DFT results

W replacing Ga, plus added H, near the interface of an amorphous SiO2 layer on amorphous InGaZnO4 (2.7 Å deep in a-InGaZnO4, measured from interface 1) was studied in HSE06 hybrid DFT (remark: one site in one model; one charge is only metastable; this method missed its lab check), where its thermodynamic charge-state transition energy (+1/0) measured from the valence band top of amorphous InGaZnO4 equals 3.67 eV.